DFT results

Formula, Case, Method, Remark, ΔE relative to on-surface N [eV]
subsurface interstitial N under the stepped Mo(321) surface, "the most weakly bound atom of an adsorbed layer of 10.8 N atoms/nm² (6 per cell), with the others left on the surface, most stable site up to 2.15 Å deep", RPBE on rescaled rev-vdW-DF2 geometries, "the same calculation in rev-vdW-DF2 missed its lab check on pure metals; metastable, as a structure with another adatom moved lies lower", 0.75
interstitial N in the subsurface of Si/Ti-terminated Ti5Si3(0001), "4.2 N/nm² adlayer (2 per cell), weakest-bound atom placed in its most stable position 2.15 to 4.3 Å beneath the surface, all others adsorbed", BEEF-vdW on rescaled rev-vdW-DF2 geometries, "the same calculation in rev-vdW-DF2 missed its lab check on pure metals; reference state: metastable, as a structure with one of the layer's atoms under the surface lies lower", -3.00
subsurface interstitial N under the Pt(111) surface, "the most weakly bound atom of an adsorbed layer of 10.6 N atoms/nm² (5 per cell), with the others left on the surface, most stable site 2.15 to 4.3 Å deep", BEEF-vdW on rescaled rev-vdW-DF2 geometries, "the same calculation in rev-vdW-DF2 missed its lab check on pure metals; reference state: metastable, as a structure with two adatoms bonded lies lower", -0.48
subsurface interstitial N under the Al-terminated Al3Ti(110) surface, "the most weakly bound atom of an adsorbed layer of 10.0 N atoms/nm² (7 per cell), with the others left on the surface, most stable site 2.15 to 5 Å deep", BEEF-vdW on rescaled rev-vdW-DF2 geometries, "the same calculation in rev-vdW-DF2 missed its lab check on pure metals; the layer reconstructs the surface, and other reconstructions may be lower; a whole plane shifted sideways, so it may depend on the slab's size; reference state: metastable, as a structure with a displaced host atom lies over 1 eV lower", 0.11